Calculated properties

Within DFT (r2SCAN), Ba2Ag2CuZnF14 (C2/c) is found to have a C46 of -2.9 GPa. σ-AlTa2 was studied in DFT (r2SCAN), where its C11 equals 348 GPa, its C12 equals 102 GPa, its C13 equals 107 GPa, its C33 equals 339 GPa, its C44 equals 93.0 GPa and its C66 equals 111 GPa.